DFT results

When Al on Si's site next to Al on Si's site in 3C-SiC [F-43m] (3C polytype, charge -1, spin 1/2, about C2v symmetry, nucleus: C with 4 Si at 1.88 to 1.90 Å, 6.17 Å from the atom with the most spin, mean of 2 alike) is calculated with r2SCAN on HSE06 geometries, the atomic spin population (Voronoi partitioning) is 0.025 electrons. We ran r2SCAN molecular dynamics on the recoil ejection of Ru from the surface of Ru(0001), with a quarter layer of O in hcp hollows (2×2) (kick along the outward normal to Ru, 9 Ru-Ru bonds to the surface, 1.23 Å below the highest atom, 1.01 nm² cell at 0 K, one trajectory at 8.108 eV recoil) and found that its site-projected magnetic moment of the Ru (atomic spheres) at 14.69 fs is 1.84 μ_B, its site-projected magnetic moment of the Ru (atomic spheres) at 27.32 fs is 2.35 μ_B, its site-projected magnetic moment of the Ru (atomic spheres) at 43.9 fs is 2.65 μ_B, its site-projected magnetic moment of the Ru (atomic spheres) at 61.88 fs is 2.78 μ_B, its site-projected magnetic moment of the Ru (atomic spheres) at 82.88 fs is 2.93 μ_B and its site-projected magnetic moment of the Ru (atomic spheres) at 109.87 fs is 3.07 μ_B.